Simulation summary

We ran PBEsol+DMFT at 600 K, paramagnetic on MnC2O5 (Fd-3m) (double counting: following, kelvin: 600) and found that its paramagnetic DFT+DMFT gap is 6.5 eV, its max. long-lived local moment m$_{z}$ (DMFT, PM phase) is 4.9 Bohr magnetons and its largest instantaneous local magnetic moment along one axis from DMFT is 4.91 Bohr magnetons.
We ran r2SCAN+rVV10 on H$_{2}$O$_{12}$S$_{3}$Sr$_{2}$ (No. 15) and found that its volume is 12.4 Å^3/atom.
When the sodium iron oxide NaFe$_{11}$O$_{16}$ (No. 8) is calculated with r2SCAN+U, the enthalpy of formation is -1.65 eV per atom.
When Y2ZrBe4S (R-3m) is calculated with r2SCAN, the volume is 16.6 Å^3/atom.
We ran r2SCAN on FeCoAs (Pnma) and found that its volume is 12.7 Å^3/atom.
When the magnesium aluminum selenide MgAl$_{2}$Se$_{4}$ (No. 166) is calculated with HSE06, the calculated E$_{g}$ (direct) is 2.09 eV.
When the rubidium copper chromium sulfide RbCuCrS$_{4}$ (No. 82) is calculated with r2SCAN, the total magnetic moment per atom is 0.00 μ_B/atom.
We ran HSE06 on the lithium lanthanum gold oxide LiLa$_{4}$AuO$_{8}$ (No. 65) and found that its calculated energy band gap is 3.37 eV.
When the manganese iodide MnI$_{2}$ (No. 58) is calculated with r2SCAN+U+rVV10, the volume is 33.5 Å^3/atom.
When the lanthanum scandium selenide LaScSe$_{3}$ (No. 63) is calculated with r2SCAN, the volume is 25.3 Å^3/atom.
When the lithium bismuth chloride LiBiCl$_{4}$ (No. 65) is calculated with r2SCAN+rVV10, the enthalpy of formation is -1.49 eV per atom.
We ran r2SCAN+U on the actinium manganese palladium oxide Ac$_{2}$MnPdO$_{6}$ (No. 148) and found that its total magnetic moment per atom is 0.00 μ_B/atom.
We ran r2SCAN on NiZr4S8 (P3m1) and found that its enthalpy of formation is -1.66 eV per atom.
When the potassium sodium sulfide K$_{3}$NaS$_{2}$ (No. 72) is calculated with HSEsol, the enthalpy of formation is -1.11 eV per atom.
We ran r2SCAN+rVV10 on AsHfTe$_{2}$Zr (No. 160) and found that its ρ is 7.67 g cm⁻³, its energy relative to competing phases is -1 meV/atom, its atomization energy per atom is 5.28 eV per atom and its DOS(E$_{F}$) is 0.31 per eV per atom.
When RhCdPb (Pnma) is calculated with r2SCAN, the shear modulus μ is 24 GPa and the Young's modulus (Y) is 67 GPa.